Q: What does ωB97X-D3(BJ) give for the product-side complex on the gas-phase ligand-exchange pathway from BBr3 + Al(CH3)3 to BBr2CH3 + Al(CH3)2Br (singlet spin state)?
A: The B–Br separation for the bond that undergoes scission in the reaction is 2.13 Å, the MBO of the B–Br bond that breaks in the reaction is 0.77, the Al–C separation for the bond that undergoes scission in the reaction is 3.95 Å, the MBO of the Al–C bond that breaks in the reaction is 0.00, the d(B–C) for the bond formed by the reaction is 1.57 Å and the B-C Mayer bond order (bond formed by the reaction) is 1.30.

Task: estimate the LAK result for Si on Hf's site in a stack of monoclinic HfO2(010) between TiN(001) electrodes with 7.5 more O per nm² (in the m-HfO2 dielectric, 3.4 Å from the terminating plane of the electrode at interface 1, first shell of 7 O, density per area 9.4×10¹³ cm⁻²) (remark: one site in one model; the defect moves or rebonds away from this site; includes a wider rearrangement of the stack; another form of the defect shifts it differently; only its sign was checked against measurements).
Answer: ΔΦB,n (> 0 when the effective work function increases) -0.14 eV

Task: estimate the r²SCAN ΔSCF result for an In atom (neighbours O at 2.03, 2.09, 2.11, 2.19 and 2.27 Å; nearest metal Zn at 3.07 Å) in amorphous InGaZnO4 generated with a cooling rate of 3 K/ps (pristine, quenched model 5) (remark: not checked against measurements; a learned potential made the glass).
Answer: In 3d chemical shift in binding energy, referenced to the average of all In sites in the defect-free film -0.16 eV

Q: What does optB88-vdW//rev-vdW-DF2 give for Al(N(CH3)2)2(Me-amd)* → Al(N(CH3)2)(Me-amd)* + N(CH3)2* on the Al/Sc-terminated Al3Sc(111) surface (Me-amd: N,N'-dimethylacetamidinate) (remark: the same calculation in rev-vdW-DF2 missed its lab check; the barrier may be too low, as DFT didn't follow the whole path)?
A: The intrinsic activation energy of the surface step, from the adsorbed reactant is 0.38 eV and the energy of the activated complex relative to the reactant in the gas phase is -1.56 eV.

Q: What does HSE06 give for V_O near the a-HfO2/a-In2O3 interface (0.6 Å into the amorphous In2O3 from interface 1, total charge +2, reaction: H in the O vacancy + H on a nearby anion → the vacancy + H2) (remark: one path at one site in one model; not checked against measurements)?
A: The reverse barrier is 0.21 eV.

Task: estimate the RPBE on rescaled rev-vdW-DF2 geometries result for the O_Cu defect 2.5 Å below the Cu(110) surface (optimized geometry has O off its nominal site) (remark: the same calculation in rev-vdW-DF2 missed its lab check on pure metals).
Answer: substitution energy of O for Cu (O referenced to gas-phase H2O minus H2, Cu to solid Cu) 2.85 eV and segregation energy E_seg with respect to the same type of site at a depth of 3.7 Å (negative if this site is favoured) -0.03 eV

Q: What does HSE06 give for YNiP (yttrium nickel phosphide) (space group P63/mmc, no. 194) (DFT-r2SCAN optimised crystal structure)?
A: The specific Sharvin conductance, (0001) plane is 0.367 ×10¹⁵ S/m², the specific Sharvin conductance, (10-10) plane is 0.412 ×10¹⁵ S/m², the specific Sharvin conductance, (11-20) plane is 0.407 ×10¹⁵ S/m² and the specific Sharvin conductance, (10-11) plane is 0.411 ×10¹⁵ S/m².

Q: What does scalar-relativistic CCSD(T) give for a neutral He atom interacting with a neutral Sc atom in vacuum (lowest state found, head-on (180° c.m. scattering), c.m. energies) (remark: not checked against measurements)?
A: The minimum approach distance at an energy of 1 eV is 1.768 Å, the minimum approach distance at an energy of 3 eV is 1.424 Å, the minimum approach distance at an energy of 10 eV is 1.122 Å, the minimum approach distance at an energy of 30 eV is 0.839 Å, the minimum approach distance at an energy of 100 eV is 0.553 Å and the minimum approach distance at an energy of 300 eV is 0.367 Å.

Task: estimate the HSE06 on r²SCAN geometries result for an O atom (bonded to 1 In and 3 Zn; 3.09 Å from the defect) at interstitial H (charge -1; as H on metal; nearest metals Zn at 1.7 Å, Zn at 1.7 Å, Zn at 2.6 Å, Zn at 2.6 Å and Zn at 2.7 Å) in amorphous In-Zn oxide (In:Zn = 1:3) (remark: such values missed their lab check; a learned potential made the glass; usually not the lowest form at this charge).
Answer: nuclear quadrupole coupling constant C_Q of ¹⁷O -1.89 MHz

Task: estimate the r²SCAN result for a Zn atom (with a share of the trapped electrons; neighbours O at 1.97, 1.98 and 2.47 Å; nearest metal In at 2.53 Å; 2.32 Å from the defect) at interstitial H (charge -1; as a hydroxyl; nearest metals Zn at 2.3 Å, In at 2.5 Å, In at 2.6 Å, In at 2.6 Å and In at 2.8 Å) in amorphous In-Ga-Zn oxide (In:Ga:Zn = 4:1:1) (remark: a learned potential made the glass; it may ionize in a larger cell; metals trap two of the electrons, and in HSE06 such forms are almost never as stable as charge +1).
Answer: excess s-electron population in the atomic sphere over that of the same atom in the absence of the defect 0.09

Q: What does r²SCAN+rVV10 give for adsorbed Cr(CO)6 on bare W(110) (molecularly adsorbed at 0.88 per nm²) (remark: at best metastable, as a reacted form is lower in r2SCAN+rVV10)?
A: The shortest adsorbate–surface Cr–W distance is 2.74 Å, the shortest adsorbate–surface C–W distance is 2.13 Å, the shortest adsorbate–surface O–W distance is 2.11 Å, the largest change in d(C–O) from the free to the adsorbed molecule is 0.232 Å and the largest change in d(Cr–C) from the free to the adsorbed molecule is 0.133 Å.

Q: What does r²SCAN give for an O atom (of a hydroxyl; neighbours In at 2.18 Å (which has 6 O), In at 2.35 Å (6 O), In at 2.36 Å (6 O); H at 0.974 Å; 0.97 Å from the defect) at interstitial H (charge +1; as a hydroxyl; nearest metals In at 2.7 Å, In at 2.8 Å, In at 2.9 Å, In at 2.9 Å and In at 3.0 Å) in In-Ga-Zn oxide (amorphous, 2:3:1 metal atomic ratio) (remark: such values missed their lab check; a learned potential made the glass)?
A: The nuclear quadrupole coupling constant C_Q of ¹⁷O is -5.91 MHz and the asymmetry parameter of the nuclear quadrupole interaction is 0.83.

Task: estimate the LDA result for ZrO2 (polar orthorhombic Pca2₁) doped with Y on 6.25% of the cation sublattice and charge-balanced by vacancies on 1.56% of O sites (epitaxial constraint: polar phase (001), biaxial strain +1%, orientation of lowest energy for this phase, 1 SQS, Zr30Y2O63) (remark: not checked against measurements).
Answer: ΔE vs. polar Pca21 film -4.9 meV per formula unit

Task: estimate the rev-vdW-DF2 result for RhCl(CO)(a) → RhCl(a) + CO(a) on iodine-precovered rhodium (111) at 4.0 I nm⁻² (simulation cell of 1.01 nm² in the surface plane) (remark: this method missed its lab check on clean surfaces' barriers; the barrier may be too high, as the path starts above the reactants' lowest state; the saddle has no imaginary mode on a rigid slab).
Answer: intrinsic activation energy of the surface step, from the adsorbed reactant 0.66 eV, reverse activation energy relative to the separately adsorbed products 0.51 eV and ETS(covered) − ETS(clean), both relative to the gas phase 0.45 eV

Task: estimate the r²SCAN with HSE06 band edges result for interstitial tantalum (Ta_i) in ceria (CeO2) (growth conditions chosen to minimise the dopant's formation energy, Ta chemical potential -3.22 eV referenced to the element) (remark: a lower state may be missing; not checked against measurements).
Answer: defect formation energy at the valence band maximum (q = +3) -4.58 eV

Q: What does HSE06-D3(BJ)//r²SCAN+rVV10 give for the reaction H2(g) + Cl* → H* + HCl(g) (exchange with a surface group; the two bonds swap partners) at a surface Si atom on Cl-covered Si(001)-2×1, strained by −3.0% in its plane (2.22 nm² cell) (remark: not checked against measurements)?
A: The adsorption energy prior to reaction, negative for binding is -0.04 eV, the ΔE_rxn from the separated reactants to the separated products is 0.72 eV, the E_rxn with the gaseous product still adsorbed, relative to the separated reactants is 0.53 eV and the E_des of the gaseous product is 0.19 eV.

Task: estimate the r²SCAN result for a Zn atom (bonded to 4 O and 1 H; to 4 O without the defect; 1.82 Å from the defect) at an O vacancy holding two H (charge +2; as one H on metal and a hydroxyl; the missing O was bonded to 2 Ga and 1 Zn; nearest metals Ga at 1.7 Å, Zn at 1.9 Å, Ga at 2.5 Å, Ga at 3.1 Å and In at 3.5 Å) in In-Ga-Zn oxide (amorphous, 1:3:2 metal atomic ratio) (remark: such values missed their lab check; a learned potential made the glass).
Answer: ⁶⁷Zn quadrupole coupling constant (C_Q) 14.0 MHz and asymmetry parameter of the nuclear quadrupole interaction 0.60

Q: What does LDA give for perovskite (SrTiO3)_8 containing 3 substitutional Hf at Ti positions (single stress-free SQS cell, P1, axes apc ≤ bpc ≤ cpc) (remark: not checked against measurements; omits the quantum motion that keeps real SrTiO3 non-polar; includes local shifts around the defects)?
A: The mean Ti polar displacement along the a axis is 0.057 Å, the mean Ti polar displacement ⟨ub⟩ is 0.056 Å and the average polar displacement of Ti along c is 0.034 Å.

Task: estimate the r²SCAN+rVV10 result for a full inhibitor layer of (dimethylamino)dimethyl(3,3,3-trifluoropropyl)silane (bound by SiMe2(C2H4CF3)(NMe2) + H* → SiC5H10F3* + C2H7N) on amorphous SiO2 film surface with an areal OH density of 4.1/nm² (1.45 nm² slab cell, inhibitor loading 2.1 molecules/nm²) (remark: one patch of a glass that a learned potential made; the slab has a lower form).
Answer: mean Si–O bond distance between adsorbate and surface 1.67 Å, mean Bader (QTAIM) charge of a molecule's largest adsorbed fragment 0.86 e and shift in the slab cell's dipole moment on inhibitor coverage, relative to the uninhibited surface (positive end towards vacuum counted as positive) 0.14 e Å

Q: What does ωB97X-D3(BJ) give for the transition state of the gas-phase reaction Si(CH3)3(NHSi(CH3)3) + HOSiH2OSiH2OH → Si(CH3)3(OSiH2OSiH2OH) + Si(CH3)3(NH2) (singlet path; second reactant: a molecular model of a pair of neighbouring silanols; surface modeled: silica)?
A: The d(Si–N) of the breaking bond is 1.89 Å, the Mayer bond order (MBO) of the Si–N bond being broken is 0.78, the d(H–O) of the breaking bond is 1.75 Å, the Mayer bond order (MBO) of the H–O bond being broken is 0.08, the d(Si–O) of the forming bond is 2.30 Å and the Mayer bond order of the incipient Si···O bond is 0.29.

Q: What does r²SCAN give for an O atom (bonded to 4 In; 3.73 Å from the defect) at interstitial H (charge -1; as a hydroxyl; nearest metals In at 2.6 Å, In at 2.7 Å, In at 2.7 Å, In at 3.2 Å and In at 3.2 Å) in glassy In2O3 (remark: such values missed their lab check; a learned potential made the glass; it may ionize in a larger cell; metals trap two of the electrons, and in HSE06 such forms are almost never as stable as charge +1; includes a lasting rearrangement of the glass)?
A: The nuclear quadrupole coupling constant C_Q of ¹⁷O is 1.55 MHz and the asymmetry parameter of the nuclear quadrupole interaction is 0.87.

Q: What does harmonic transition-state theory on RPBE//rev-vdW-DF2 give for the dissociation of adsorbed Al(N(CH3)2)3F into adsorbed Al(N(CH3)2)3 and F on Al-terminated RuAl(100)?
A: The base-10 logarithm of the forward reaction rate constant in s⁻¹ at 200 °C is 10.2, the base-10 logarithm of the forward reaction rate constant in s⁻¹ at 300 °C is 10.8, the base-10 logarithm of the forward reaction rate constant in s⁻¹ at 400 °C is 11.2 and the log10 of the reverse rate constant in s⁻¹ at 300 °C, per site at unit coverages is 8.3.

Task: estimate the transition-state theory with Eckart tunneling on PW6B95-D3(BJ)//ωB97X-D3(BJ) result for the gas-phase ligand exchange Ta((CH3)3CN)(N(CH3)2)3 + AlH3 → TaH((CH3)3CN)(N(CH3)2)2 + AlH2(N(CH3)2) (remark: not checked against measurements; in ωB97M-V at 300 °C it's limited by collisions, so only an upper bound; overstated, as the saddle lies below the reactants; the pair may be trapped as a complex).
Answer: log10 of the high-pressure-limit rate constant (cm³ molecule⁻¹ s⁻¹) at 100 °C -9.4, log10 of the high-pressure-limit rate constant (cm³ molecule⁻¹ s⁻¹) at 200 °C -9.3, log10 of the high-pressure-limit rate constant (cm³ molecule⁻¹ s⁻¹) at 300 °C -9.3 and log10 of the high-pressure-limit rate constant (cm³ molecule⁻¹ s⁻¹) at 400 °C -9.3

Q: What does r²SCAN on r²SCAN+rVV10 geometries give for one H2O molecule in Al2SiO5 with an amorphous structure (lowest-energy site in one cell, centered 2.23 Å from the nearest atom of the pristine glass, shortest contact H–O 1.61 Å) (remark: not checked against measurements; a learned potential made the glass; bonds of the glass change; for the intact gas, which may also react with the glass)?
A: The incorporation energy relative to the isolated gas species (negative if bound) is -1.50 eV.